Simulation summary

[HSE06] magnesium oxide in Fm-3m, magnesium-site gallium neighboring oxygen-site nitrogen, charge -1, spin 1/2, about C4v symmetry, nucleus: Mg with 1 N at 2.08 Å and 5 O at 2.12 to 2.13 Å, 3.98 Å from the atom with the most spin (remark: this charge is never the stable one; the isotropic part lacks core polarization): ²⁵Mg Fermi contact term a_iso = -8.26 MHz, anisotropic ²⁵Mg hyperfine coupling constant b (A∥ = a + 2b) = -0.33 MHz